Calculated properties

| Crystal | Space group | Theory | Energy of mixing ΔE_mix (reference states: CdHg3Se4 and CdHg3S4, both in space group P-43m) [meV atom⁻¹] |
|---|---|---|---|
| CdHg3Se3S | #160 | mBEEF | 4.485 |